1. tetragonal AgCuCdSiTe₄ (I-4, No. 82), vanadium incorporated on the silicon sublattice, site fraction 1/5: PBEsol net spin magnetisation per cell 1 Bohr magnetons, maximum spin magnetic moment on a single atom 1.249 Bohr magnetons
2. cubic LiCoC₄O₄ (P-43m, No. 215), boron incorporated on the carbon sublattice, B doping level: 6.25%: PBEsol net spin magnetisation per cell 1.001 Bohr magnetons, maximum spin magnetic moment on a single atom 0.406 Bohr magnetons
3. tetragonal LaVO₄ (I4₁/amd, No. 141), palladium incorporated on the vanadium sublattice, site fraction 1/6: mBEEF net spin magnetisation per cell 1 Bohr magnetons, maximum spin magnetic moment on a single atom 0.394 Bohr magnetons
4. cubic rubidium lithium aluminum hydride (Rb₂LiAlH₆) (Fm-3m, No. 225), barium incorporated on the rubidium sublattice, site fraction 1/8: B1WC (remark: doubtful) net spin magnetisation per cell 0.500 Bohr magnetons, maximum spin magnetic moment on a single atom 0.023 Bohr magnetons
5. hexagonal gold rhodium oxide (AuRhO₂) (P6₃/mmc, No. 194), neutral gold antisite on the rhodium site, calculated in a cell of 32 atoms: PBEsol (remark: doubtful) net spin magnetisation per cell 0.500 Bohr magnetons, maximum spin magnetic moment on a single atom 0.174 Bohr magnetons
6. rhombohedral zinc tin fluoride (ZnSnF₆) (R-3, No. 148), indium incorporated on the tin sublattice, site fraction 1/4: vdW-DF2 net spin magnetisation per cell 1 Bohr magnetons, maximum spin magnetic moment on a single atom 0.096 Bohr magnetons
7. rhombohedral potassium bromide (KBr₃) (R-3m, No. 166), neutral missing bromine atom (2-fold site), calculated in a cell of 32 atoms: PBEsol net spin magnetisation per cell 0.925 Bohr magnetons, maximum spin magnetic moment on a single atom 0.242 Bohr magnetons
8. α-UOF₄, neutral missing oxygen atom, calculated in a cell of 36 atoms: PBEsol net spin magnetisation per cell 2 Bohr magnetons